Computed values

## Zr3ZnN (space group Cmcm)
r²SCAN results
length of lattice vector a: 3.353 Å
unit-cell parameter b: 11.48 Å
cell parameter along the c axis: 8.886 Å
density ρ: 6.857 g cm⁻³
average nearest-neighbor distance: 2.373 Å
shortest interatomic distance: 2.259 Å